First-principles data

At the HSE06 level, the complex formed by hydrogen in an interstitial position and a substitutional magnesium impurity at the boron site in h-BN in P6_3/mmc (at the measured lattice, charge +1, spin 1/2, about C1 symmetry, nucleus: N with 3 B at 1.44 to 1.46 Å, 2.42 Å from the atom with the most spin) shows a ¹⁴N isotropic hyperfine coupling constant of 7.25 MHz, an axial part b of the ¹⁴N hyperfine interaction (A∥ = a_iso + 2b) of 2.75 MHz, an e²Qq/h (¹⁴N) of 0.23 MHz, a quadrupolar asymmetry parameter ηQ of 0.74, a Voronoi spin population of the atom of 0.045 electrons and a net s-electron spin within the atom's projector augmented-wave sphere of 0.003 electrons.

At the r2SCAN on HSE06 geometries level, Be on Al's site next to Ti on Al's site in wurtzite AlN in P63mc (charge +1, spin 1/2, about Cs symmetry, nucleus: N with 4 Al at 1.89 Å, 2.89 Å from the atom with the most spin) (remark: in a test radical the isotropic part was over 25% off the all-electron value) shows a ¹⁴N isotropic hyperfine coupling constant of 4.51 MHz and an axial part b of the ¹⁴N hyperfine interaction (A∥ = a_iso + 2b) of 2.86 MHz.

According to HSE06, a substitutional osmium impurity at the gallium site in wurtzite GaN in P6_3mc (charge +3, spin 1, about C3v symmetry, nucleus: N with 1 Os at 1.86 Å and 3 Ga at 2.07 to 2.09 Å, 1.86 Å from the atom with the most spin, mean of 3 alike) has a ¹⁴N isotropic hyperfine coupling constant of 0.42 MHz, an axial part b of the ¹⁴N hyperfine interaction (A∥ = a_iso + 2b) of -2.18 MHz, an e²Qq/h (¹⁴N) of 1.14 MHz, a quadrupolar asymmetry parameter ηQ of 0.26, a Voronoi spin population of the atom of 0.131 electrons and a net s-electron spin within the atom's projector augmented-wave sphere of 0.002 electrons.